Calculated properties

Compound  Symmetry  System  measured  Theory  Remark  Result
FeSbS2Te2  P-6m2  -  -  PET-OMat-S (machine-learned potential)  doubtful: it relaxed to a cell whose proportions differ from the given one's by over 8%  E_f 0.0 eV/atom
Cd2SSe  P4/mmm  -  -  PBEsol  -  elastic stiffness c44 28.40 GPa
Hf2N2O  C2/c, no. 15  -  -  WC  doubtful: it includes the strain energy of another functional's geometry  E_f -2.5 eV/atom
Ga5AlN6  P3m1, no. 156  (0001) in-plane biaxial strain of +0.8%  -  PBEsol  -  E_strained − E_unstrained 1.833 meV atom⁻¹; mean in-plane stress (negative in compression) 3.375 GPa
WMoS4  P-6m2  at 1.5 GPa  Mo0.5W0.5S2 (alloy, P63/mmc) at ambient pressure: smallest direct gap = 1.86 eV (300 K, A exciton transition energy, exciton binding not added)  HSE06@PBE  -  calculated smallest valence-to-conduction band gap at the same k-point 2.191 eV
ordered Ga0.5Al0.5N  P3m1, no. 156  (0001) in-plane biaxial strain of +2.4%  -  GLLB-SC  -  CBM effective mass 0.25 m_0
HfNbGe2Si2  C2, no. 5  -0.5% strain applied along the [010] axis  -  PET-OMat-S (machine-learned potential)  -  E_strained − E_unstrained 0.256 meV atom⁻¹; stress along the uniaxial loading direction (positive for tension) -1.014 GPa
PbGe4  I-4m2, no. 119  (001) in-plane biaxial strain of +3.6%  -  PBEsol  -  relative change in the (001) interplanar spacing -3.424 %